H$_2$O on Ir(111) in the presence of preadsorbed EtCp (1.9 ligands/nm²), surface cell area 1.61 nm² by optB88-vdW//rev-vdW-DF2 (remark: the same calculation in rev-vdW-DF2 missed its lab check on clean surfaces) -> adsorption energy (negative if bound) -0.54 eV
monoclinic ZrO2 [P21/c], Ge on Zr's site next to Ta on Zr's site, charge 0, spin 1/2, about C1 symmetry, nucleus: Zr with 7 O at 2.05 to 2.28 Å, 3.65 Å from the atom with the most spin by DD-PBE0 on HSE06 geometries (remark: hardly checked against measurements for such a metal; this charge is never the stable one; the isotropic part is numerically unsure by about 3 MHz; the isotropic part lacks core polarization) -> isotropic ⁹¹Zr hyperfine coupling a -6.97 MHz
amorphous gallium-zinc oxide (1:1 Ga:Zn), O atom (bonded to 3 Ga and 1 Zn; 2.46 Å from the defect) at an O vacancy holding one H (charge -1; as H on metal; the missing O was bonded to 1 Ga and 3 Zn; nearest metals Zn at 1.7 Å, Zn at 1.9 Å, Ga at 2.2 Å, Zn at 2.6 Å and Ga at 3.2 Å) by LAK on r2SCAN geometries (remark: such values missed their lab check; a learned potential made the glass; metals trap two of the electrons) -> quadrupole coupling C_Q of ¹⁷O 2.66 MHz
amorphous indium-gallium oxide (1:2 In:Ga), O atom (bonded to 3 Ga; to 2 Ga without the defect; 2.98 Å from the defect) at interstitial H (charge -1; as H on metal; nearest metals Ga at 1.6 Å, In at 2.5 Å, Ga at 2.7 Å, Ga at 2.8 Å and In at 3.5 Å) by HSE06 on r2SCAN geometries (remark: such values missed their lab check; a learned potential made the glass; usually not the lowest form at this charge; includes a lasting rearrangement of the glass) -> quadrupole coupling C_Q of ¹⁷O 5.29 MHz
reaction SiH$_2$Cl$_2$* → SiHCl$_2$* + H* on Si-terminated PtSi(011) (axes b < a < c) precovered with 5.1 F per nm², surface cell area 1.58 nm² by harmonic transition-state theory on optB88-vdW//rev-vdW-DF2 (remark: the same calculation in rev-vdW-DF2 missed its lab check on clean surfaces' barriers; any barrier to entering the layer is left out) -> log10 of the reaction probability per collision from the gas (300 °C, if the layer doesn't block it) -5.4
RbNbO$_3$ perovskite, stress-free, space group Amm2, pseudocubic axes a ≤ b ≤ c by DFT-LDA (remark: this method missed its lab check; the perovskite cell is probably only metastable; the structure is a saddle, not a minimum) -> lattice constant a 3.973 Å, lattice constant b 4.039 Å, lattice constant c 4.039 Å, volume per formula unit 64.82 Å³
AlN(10$\bar{1}$0) fully covered with Al–OH and N–H groups (one adsorbate per top-layer Al or N), band of the O-H stretch of weakly hydrogen-bonded OH bonded to Al (one mode per cell) at the reacting site after the step O-H* + MoO2Cl2 → O-MoO2Cl* + HCl, cell area 0.9 nm² by GGA-PBEsol (remark: not checked against measurements; the product may have lower forms) -> infrared intensity (per cell, field normal to the surface) 16 km/mol
the reaction HI* → H* + I* on Si-terminated NiSi2(111) precovered with 6.9 I per nm², 1.15 nm² cell by RPBE//rev-vdW-DF2 (remark: the clean surface's value is doubtful) -> energy of the transition state less that on the clean surface, both relative to the gas 0.63 eV
HfZrO4 [Pc], Ta on Hf's site next to interstitial H, net spin 0 μB at charge -2 and 1 μB at charge -3 by r2SCAN meta-GGA (remark: from an extrapolated curve; such values missed their lab check) -> relaxation energy (charge -3, from the geometry of charge -2) 0.61 eV, Huang Rhys factor (charge -3, from the geometry of charge -2) 15
single Ti adatom on Ti(0001) under 3% biaxial tensile strain by transition-state theory on PBEsol (remark: not checked against measurements; only a scale, as the barrier is under 3 kT) -> rate per path of hopping in the easiest direction (25 °C) 9.2e+10 s⁻¹, rate per path of hopping in the easiest direction (100 °C) 1.6e+11 s⁻¹, rate per path of hopping in the easiest direction (250 °C) 2.9e+11 s⁻¹, rate per path of hopping in the easiest direction (400 °C) 4.1e+11 s⁻¹
MoO$_2$Br$_2$ on Mo(110) with 14.3 preadsorbed Al atoms per nm², surface cell area 1.12 nm² by rev-vdW-DF2 (remark: this method missed its lab check on clean surfaces; an adsorbed state may be short-lived; it may split as it lands) -> adsorption energy (negative if bound) -3.74 eV, change in adsorption energy from the clean surface (positive if weaker) 1.70 eV
alpha-gallium(III) nitride, sulfur-on-nitrogen substitution paired with a gallium vacancy, charge -1, spin 1/2, about C1 symmetry, nucleus: Ga with 4 N at 1.93 to 1.96 Å, 1.93 Å from the atom with the most spin by PBEsol on HSE06 geometries -> quadrupole coupling eQVzz/h of ⁶⁹Ga 13.2 MHz, net spin on the atom (in its Voronoi cell) -0.003 electrons
diamond-cubic Ge [Fd-3m], As on Ge's site next to a vacancy of Ge, net spin 1 μB at charge 0 and 0 μB at charge -1 by HISS (remark: the spin is unsure; a lower electronic state was found; such values missed their lab check) -> vertical emission energy if radiative (electron capture at charge 0) 0.43 eV, vertical photoionization energy (electron release from charge -1) 0.86 eV, vertical emission energy if radiative (hole capture at charge -1) 0.20 eV, vertical photoionization energy (hole release from charge 0) 0.63 eV
amorphous indium-gallium oxide (1:1 In:Ga), metal with a share of the trapped electrons at an O vacancy holding one H (charge -1; with two electrons trapped on metals) by HSE06 on r2SCAN geometries (remark: such values missed their lab check, which had only other elements; a learned potential made the glass; some sites may ionize in a larger cell; some sites aren't minima in HSE06; some sites include a lasting rearrangement of the glass; most sites are probably less stable than at charge +1) -> size of the quadrupole coupling C_Q of ¹¹⁵In (mean over 36 sites where that is In) 305 MHz, size of the quadrupole coupling C_Q of ¹¹⁵In (lowest of 36 sites where that is In) 135 MHz, size of the quadrupole coupling C_Q of ¹¹⁵In (highest of 36 sites where that is In) 532 MHz, scatter (1σ) of the size of the quadrupole coupling C_Q of ¹¹⁵In (over 36 sites where that is In) 92 MHz, size of the quadrupole coupling C_Q of ¹¹⁵In (mean over the 3 sites where it's bonded to 2 O) 439 MHz, size of the quadrupole coupling C_Q of ¹¹⁵In (mean over the 9 sites where it's bonded to 3 O) 300 MHz
TaCl$_5$ adsorbate on Al-terminated Al$_3$Ta(110) bearing 17.2 H atoms nm⁻², surface cell area 1.4 nm² by rev-vdW-DF2 (remark: the surface itself rearranges; it may split as it lands; the search may have missed a lower arrangement of the layer; may include a further rebuilding of the surface) -> shortest bond from adsorbate Cl to surface Al 2.34 Å, longest Ta-Cl bond length within the adsorbate 2.59 Å
a-InGaZnO (In:Ga:Zn = 1:1:2), O atom (bonded to 2 In, 1 Ga and 1 Zn; 3.88 Å from the defect) at an O vacancy with one H 2.2 Å away (charge -1; as H on metal; the missing O was bonded to 2 Ga and 1 Zn; the metals nearest to the vacant site are Ga at 1.6 Å, Zn at 1.7 Å, Ga at 2.7 Å, Zn at 3.1 Å and Zn at 3.2 Å) by LAK on r2SCAN geometries (remark: such values missed their lab check; a learned potential made the glass; metals trap two of the electrons, and in HSE06 such forms are almost never as stable as charge +1; includes a lasting rearrangement of the glass) -> quadrupole coupling C_Q of ¹⁷O 2.90 MHz
dissociation of adsorbed SiH$_2$I$_2$ into adsorbed SiH$_2$I and adsorbed I on Ni-terminated δ-Ni$_2$Si(100), axes ordered b < a < c, at a CH$_2$CHCH$_2$ precoverage of 2.9 nm⁻², surface cell area 1.05 nm² by harmonic transition-state theory on r2SCAN+rVV10//rev-vdW-DF2 (remark: the same calculation in rev-vdW-DF2 missed its lab check on clean surfaces' barriers; the layer rearranges into a higher form than its reference, and a lower one may exist; the barrier may be too high, as the path starts above the reactants' lowest state; the saddle has no imaginary mode on a rigid slab; the barrier may be too low, as DFT didn't follow the whole path) -> log10 of the backward rate constant in s⁻¹ (300 °C, per site at unit coverages) -0.1
one C atom on free-standing monolayer h-BN with a four-atom hole (one B and its three neighbours) by HSE06-D3(BJ) on r2SCAN+rVV10 geometries (remark: r2SCAN+rVV10 missed the one such barrier measured; bonds of the sheet break open; the top is no saddle, but the path's highest minimum; only between two bound sites, not for getting free; leaving the opening costs more; partly strain, at r2SCAN+rVV10's lattice constant) -> barrier to pass through the sheet from where it lands 0.00 eV
aqueous wet-etch step in which two HF together break the Si-O bond of the SiO$_2$ model Si(OSiH$_3$)(OH)$_2$-OH, 3 additional explicit water molecules, 1 M preassociated etchant, associative pathway by PBE0-D3(BJ)/SMD//B3LYP-D4 (remark: this method missed its lab check; the change with temperature is unreliable) -> log10 of the Eyring rate per bond in s⁻¹ (80 °C, 1 mol/L of preassociated etchant) 2.1
amorphous In-Ga oxide (In:Ga = 3:1), O atom (bonded to 2 In and 1 Ga; to 3 In and 1 Ga without the defect; 2.79 Å from the defect) at an O vacancy holding two H (charge 0; as two H on metals; the missing O was bonded to 2 In and 2 Ga; nearest metals Ga at 1.8 Å, In at 2.3 Å, Ga at 2.5 Å, In at 2.6 Å and Ga at 3.5 Å) by HSE06 on r2SCAN geometries (remark: such values missed their lab check; a learned potential made the glass) -> quadrupole coupling C_Q of ¹⁷O 5.22 MHz
α-Al2O3 [R-3c], Ru on Al's site, charge +2, spin 3/2, about C3 symmetry, nucleus: O with 1 Ru at 1.89 Å and 3 Al at 1.91 to 2.06 Å, 1.89 Å from the atom with the most spin, mean of 3 alike by HSE06 hybrid DFT -> principal ¹⁷O hyperfine value (smallest in size) 6.26 MHz, principal ¹⁷O hyperfine value (middle in size) -6.70 MHz, principal ¹⁷O hyperfine value (largest in size) -15.2 MHz, core-polarization part of the isotropic ¹⁷O hyperfine coupling 8.07 MHz
amorphous In-Zn oxide (In:Zn = 1:3), O atom (bonded to 2 In and 2 Zn; 3.28 Å from the defect) at an O vacancy with one H 4.1 Å away (charge -1; as H on metal; the missing O was bonded to 1 In and 3 Zn; the metals nearest to the vacant site are In at 1.4 Å, Zn at 1.8 Å, Zn at 2.1 Å, Zn at 2.7 Å and Zn at 3.3 Å) by r2SCAN meta-GGA (remark: not checked against measurements; a learned potential made the glass; it may ionize in a larger cell; metals trap two of the electrons, and in HSE06 such forms are almost never as stable as charge +1; without the cell's charged background, about 0.2 eV higher per unit of positive charge; with the core hole its sign may differ) -> initial-state O 1s binding-energy shift (relative to its element's mean in the defect-free film) -0.05 eV, initial-state O 1s binding-energy shift (relative to the same atom without the defect) 0.04 eV
H_i at the SiO$_2$/GaN interface for both polarities of GaN, N-face (000$\bar{1}$) GaN against SiO$_2$, interface 2, 4.8 Å into the GaN, neighbours 1 N (charge +1) or 3 Ga (charge -1) by HISS (remark: one site in one model; the same calculation in HSE06 missed its lab check) -> effective correlation energy U (charge 0) -1.81 eV
non-crystalline Ga$_2$O$_3$, O atom (bonded to 3 Ga; 1.86 Å from the defect) at interstitial H (charge +1; as a hydroxyl; nearest metals Ga at 2.5 Å, Ga at 2.5 Å, Ga at 2.7 Å, Ga at 2.9 Å and Ga at 3.1 Å) by LAK on r2SCAN geometries (remark: such values missed their lab check; a learned potential made the glass; the sign means little, as η is near 1) -> quadrupole coupling C_Q of ¹⁷O -2.44 MHz